We ran r2SCAN+rVV10 and r2SCAN on SiSe in Cmc21 (remark: signs depend on the cell's orientation) and found that its piezoelectric tensor component e15 is -0.07 C/m2, its piezoelectric tensor component e24 is 0.04 C/m2, its piezoelectric tensor component e31 is 0.02 C/m2, its piezoelectric tensor component e32 is -0.21 C/m2 and its piezoelectric tensor component e33 is -0.50 C/m2.

When C2H9Ag2N2S3Sb in Pc is calculated with r2SCAN+rVV10 and r2SCAN (remark: signs depend on the cell's orientation), the piezoelectric tensor component e31 is -0.10 C/m2, the piezoelectric tensor component e32 is -0.05 C/m2, the piezoelectric tensor component e33 is -0.24 C/m2 and the piezoelectric tensor component e35 is 0.01 C/m2.

When Ba2CuSi2O7 in P-421m is calculated with r2SCAN and HSE06 (remark: signs depend on the cell's orientation), the piezoelectric tensor component e14 is 0.20 C/m2 and the piezoelectric tensor component e36 is -0.04 C/m2.

When Al4 P6 S18 in C2 is calculated with r2SCAN+rVV10 and r2SCAN (remark: signs depend on the cell's orientation), the piezoelectric tensor component e34 is 0.01 C/m2 and the piezoelectric tensor component e36 is 0.00 C/m2.

When Cu1 Ga5 Te8 in C2 is calculated with r2SCAN+rVV10 and r2SCAN (remark: signs depend on the cell's orientation), the piezoelectric tensor component e14 is 0.03 C/m2, the piezoelectric tensor component e16 is -0.01 C/m2, the piezoelectric tensor component e21 is -0.07 C/m2, the piezoelectric tensor component e22 is 0.01 C/m2, the piezoelectric tensor component e23 is 0.06 C/m2 and the piezoelectric tensor component e25 is 0.01 C/m2.

We ran r2SCAN+rVV10 and r2SCAN on ordered InAs0.75P0.25 in P-43m (remark: signs depend on the cell's orientation) and found that its piezoelectric tensor component e14 is 0.06 C/m2.

When Al1 Se6 Y3 in Cmc21 is calculated with r2SCAN+rVV10 and r2SCAN (remark: signs depend on the cell's orientation), the piezoelectric tensor component e15 is 0.05 C/m2, the piezoelectric tensor component e24 is 0.00 C/m2, the piezoelectric tensor component e31 is -0.07 C/m2, the piezoelectric tensor component e32 is -0.14 C/m2 and the piezoelectric tensor component e33 is 0.06 C/m2.

When Ga2 S3 Te1 Zn1 in P1 is calculated with DFT (r2SCAN) (remark: signs depend on the cell's orientation), the piezoelectric tensor component e31 is -0.01 C/m2, the piezoelectric tensor component e32 is -0.02 C/m2, the piezoelectric tensor component e33 is -0.02 C/m2, the piezoelectric tensor component e34 is 0.04 C/m2, the piezoelectric tensor component e35 is 0.07 C/m2 and the piezoelectric tensor component e36 is -0.09 C/m2.

We ran r2SCAN and HSE06 on Al1 La3 Mn1 S7 in P63 (remark: signs depend on the cell's orientation) and found that its piezoelectric tensor component e14 is -0.05 C/m2, its piezoelectric tensor component e15 is 0.09 C/m2, its piezoelectric tensor component e31 is 0.14 C/m2 and its piezoelectric tensor component e33 is -1.75 C/m2.

We ran r2SCAN+rVV10 and r2SCAN on S4 Ta1 Tl3 in I-43m (remark: signs depend on the cell's orientation) and found that its piezoelectric tensor component e14 is -0.49 C/m2.

When Br3 Cs1 Hg1 in P3121 is calculated with r2SCAN+rVV10 and r2SCAN (remark: signs depend on the cell's orientation), the piezoelectric tensor component e11 is -0.09 C/m2 and the piezoelectric tensor component e14 is -0.01 C/m2.

We ran r2SCAN+U and HSE06 on As1 Mn1 O8 Y2 in I-4m2 (remark: signs depend on the cell's orientation) and found that its piezoelectric tensor component e15 is -0.08 C/m2 and its piezoelectric tensor component e31 is 0.50 C/m2.

When Cu2WTe4 in I-42m is calculated with r2SCAN+rVV10 and r2SCAN (remark: signs depend on the cell's orientation), the piezoelectric tensor component e14 is -0.08 C/m2 and the piezoelectric tensor component e36 is 0.04 C/m2.

We ran r2SCAN+rVV10 and r2SCAN on Cd1 Hg2 Mg1 Te4 in I-42m (remark: signs depend on the cell's orientation) and found that its piezoelectric tensor component e14 is 0.09 C/m2 and its piezoelectric tensor component e36 is 0.13 C/m2.

When Ag1 Ga1 S1 Te1 in Cc is calculated with r2SCAN+rVV10 and r2SCAN (remark: signs depend on the cell's orientation), the piezoelectric tensor component e11 is -0.07 C/m2, the piezoelectric tensor component e12 is 0.06 C/m2, the piezoelectric tensor component e13 is 0.05 C/m2, the piezoelectric tensor component e15 is -0.20 C/m2, the piezoelectric tensor component e24 is 0.22 C/m2 and the piezoelectric tensor component e26 is 0.08 C/m2.

We ran r2SCAN+rVV10 and r2SCAN on ordered MgTe0.25Se0.75 in R3m (remark: signs depend on the cell's orientation) and found that its piezoelectric tensor component e15 is -0.12 C/m2, its piezoelectric tensor component e22 is 0.17 C/m2, its piezoelectric tensor component e31 is -0.11 C/m2 and its piezoelectric tensor component e33 is 0.27 C/m2.

We ran r2SCAN+rVV10 and r2SCAN on CH5FO4PSc in P212121 (remark: signs depend on the cell's orientation) and found that its piezoelectric tensor component e14 is -0.06 C/m2, its piezoelectric tensor component e25 is -0.14 C/m2 and its piezoelectric tensor component e36 is -0.11 C/m2.

We ran r2SCAN+rVV10 and r2SCAN on Bi1 In3 S4 in Cc (remark: signs depend on the cell's orientation) and found that its piezoelectric tensor component e31 is -0.17 C/m2, its piezoelectric tensor component e32 is -0.45 C/m2, its piezoelectric tensor component e33 is -0.67 C/m2 and its piezoelectric tensor component e35 is -0.03 C/m2.

When K5ThF9 in Cmc21 is calculated with DFT (r2SCAN) (remark: signs depend on the cell's orientation), the piezoelectric tensor component e15 is 0.02 C/m2, the piezoelectric tensor component e24 is 0.08 C/m2, the piezoelectric tensor component e31 is -0.06 C/m2, the piezoelectric tensor component e32 is 0.24 C/m2 and the piezoelectric tensor component e33 is 0.07 C/m2.

We ran PBEsol+U on Eu1 Li2 O4 Si1 in P3121 (remark: signs depend on the cell's orientation) and found that its piezoelectric tensor component e11 is 0.17 C/m2 and its piezoelectric tensor component e14 is -0.03 C/m2.

When Ca2 Nb2 O7 in P21 is calculated with DFT (r2SCAN) (remark: signs depend on the cell's orientation), the piezoelectric tensor component e14 is -0.04 C/m2, the piezoelectric tensor component e16 is 0.46 C/m2, the piezoelectric tensor component e21 is -0.23 C/m2, the piezoelectric tensor component e22 is 1.49 C/m2, the piezoelectric tensor component e23 is 0.05 C/m2 and the piezoelectric tensor component e25 is 0.01 C/m2.

We ran r2SCAN+U and HSE06 on CrNb3(PO4)6 in R3 (remark: signs depend on the cell's orientation) and found that its piezoelectric tensor component e11 is 0.00 C/m2, its piezoelectric tensor component e14 is 0.07 C/m2, its piezoelectric tensor component e15 is 0.11 C/m2, its piezoelectric tensor component e22 is 0.09 C/m2, its piezoelectric tensor component e31 is 0.08 C/m2 and its piezoelectric tensor component e33 is -0.02 C/m2.

When Bi3 La1 O12 Ti3 in Pc is calculated with DFT (r2SCAN) (remark: signs depend on the cell's orientation), the piezoelectric tensor component e31 is 2.48 C/m2, the piezoelectric tensor component e32 is 3.44 C/m2, the piezoelectric tensor component e33 is 4.73 C/m2 and the piezoelectric tensor component e35 is -0.54 C/m2.

We ran DFT (r2SCAN) on Ge1 O6 Sc1 Ta1 in P42nm (remark: signs depend on the cell's orientation) and found that its piezoelectric tensor component e15 is 0.70 C/m2, its piezoelectric tensor component e31 is 0.67 C/m2 and its piezoelectric tensor component e33 is 0.25 C/m2.